DFT results

monoclinic ZrO2 (space group P21/c), Se on O's site, charge +1, spin 1/2, on the O site with 3 Zr at a mean 2.09 Å, about C1 symmetry, nucleus: O with 3 Zr at 2.09 to 2.20 Å, 2.58 Å from the atom with the most spin by PBEsol on HSE06 geometries (remark: this charge is never the stable one) → isotropic hyperfine interaction with the oxygen-17 nucleus -9.39 MHz, ¹⁷O anisotropic HFCC A_aniso (A∥ = A_iso + 2A_aniso) -7.99 MHz, eQV_zz/h at the ¹⁷O nucleus -1.08 MHz, integrated spin magnetization in the atom's Voronoi volume 0.052 electrons